VAsTe in Immm by r2SCAN -> field gradient Vzz (V) 1.73 ×10²¹ V/m², field gradient's asymmetry (V) 0.76, quadrupole coupling size (V) 2.18 MHz, highest NQR line (V) 0.438 MHz, field gradient Vzz (As) 9.35 ×10²¹ V/m², field gradient's asymmetry (As) 0.01
TaV2W3Mo6 in Cmmm by r2SCAN -> field gradient Vzz (Ta) 2.20 ×10²¹ V/m², field gradient's asymmetry (Ta) 0.16, quadrupole coupling size (Ta) 169 MHz, highest NQR line (Ta) 36.1 MHz, field gradient Vzz (V) 0.44 ×10²¹ V/m², field gradient's asymmetry (V) 0.23
Ra2LaPaO6 in C2/m by r2SCAN -> field gradient Vzz (Ra) -15.6 ×10²¹ V/m², field gradient's asymmetry (Ra) 0.70, field gradient Vzz (La) -4.64 ×10²¹ V/m², field gradient's asymmetry (La) 0.52, quadrupole coupling size (La) 23.1 MHz, highest NQR line (La) 4.81 MHz
Sr₂ScGaS₅ in Cmc2₁ by r2SCAN -> field gradient Vzz (Sc) 1.01 ×10²¹ V/m², field gradient's asymmetry (Sc) 0.27, quadrupole coupling size (Sc) 5.35 MHz, highest NQR line (Sc) 1.14 MHz, field gradient Vzz (Ga) -4.91 ×10²¹ V/m², field gradient's asymmetry (Ga) 0.70